Computed values

1. gaseous BiMe2(NCO): PBE0-D3(BJ) permanent dipole moment 4.57 D, highest occupied molecular orbital (HOMO) energy -7.19 eV, calculated frontier orbital energy gap 5.92 eV, zero-point vibrational energy 222.2 kJ mol⁻¹, S⦵(298 K) 410 J/(mol K), harmonic wavenumber of the most intense infrared absorption 2311 cm-1
2. CH3O/NiAl(110), Al/Ni-terminated surface, periodic surface cell of 0.94 square nanometres: rev-vdW-DF2 work function at a coverage of 1.1 per nm² 4.26 eV, mean atoms-in-molecules (Bader) net charge per adsorbate at 1.1 per square nanometre -0.87 e, work function at a coverage of 3.2 per nm² 3.42 eV, mean atoms-in-molecules (Bader) net charge per adsorbate at 3.2 per square nanometre -0.89 e, work function at a coverage of 4.3 per nm² 3.16 eV, mean atoms-in-molecules (Bader) net charge per adsorbate at 4.3 per square nanometre -0.90 e
3. Si(100)-(2×1), with one H on each dimer atom, O atom (in C6H15O3Si; bonded to C and Si; one of 3 alike) of the adsorbed product of the step Si-H* + Si(OEt)4 → Si-Si(OEt)3* + EtOH, coverage 0.85 per nm²: r2SCAN+rVV10 (remark: the product may have lower forms) bond distance R(O–C) 1.43 Å, bond distance R(O–Si) 1.64 Å, height h above the top non-H atom of the adsorbate-free slab 2.9 Å
4. phosphorus–tantalum neutral-atom pair in isolation, classical trajectories on the repulsive branch of the lowest potential curve found, at the stated c.m. energy: scalar-relativistic PBE0 (remark: not checked against measurements) transport cross-section σtr at E = 100 eV 3.98 Å², transport cross-section σtr at E = 300 eV 2.46 Å², transport cross-section σtr at E = 1000 eV 1.28 Å², transport cross-section σtr at E = 3000 eV 0.655 Å²
5. intermediate IM2 in the attack of HF on Si(OH)2F-OSi(OH)3 (a molecular model of SiO2) leading to Si–O cleavage in water, 3 further explicit waters, etchant at 1 mol/L, associative path; at this point: adduct: B3LYP-D4/C-PCM length of the Si–O bond to the leaving group 1.878 Å
6. the reaction Mo(N(CH3)2)3N* + H* → Mo(N(CH3)2)2N* + HN(CH3)2* on Mo/N-terminated β-Mo2N(001): rev-vdW-DF2 dTS(Mo-N), breaking bond 2.35 Å, length of the forming N-H bond in the transition state 1.38 Å, magnitude of the imaginary frequency at the transition state in the rigid-slab approximation 1104 cm-1, transition-state net Bader charge of the adsorbate -0.77 e, ZPVE correction to the forward barrier height 0.05 eV
7. clean W(110), Mo(CO)6 adsorbed on a full inhibitor layer of 1,2,4-triazole (bound by triazole → C2H3N3*; 2.7 per nm²), 1.48 nm² supercell, gas pressure 10 Pa: transition-state theory on optB88-vdW//r2SCAN+rVV10 (remark: not checked against measurements; with estimated vibrations) common logarithm of the fraction of sites occupied by the intact molecule at equilibrium at 250 °C, disregarding reactions -6.9
8. ZnO (P63mc) at a doping level of 1.2×10²¹ cm⁻³ (2.78% substitution of Zn by In), periodic neutral impurities, r2SCAN lattice of the undoped host, spin-orbit coupling neglected: HSE06 on r2SCAN geometries (remark: not checked against measurements) ratio of doped to pristine band group velocity at the Fermi level, with supercell folding corrected for 1.01, unfolded spectral weight at the Fermi wave vector kF 91 %, In band character at EF 8.4 %, contribution of the replaced host atom to the band at the Fermi surface before doping 1.3 %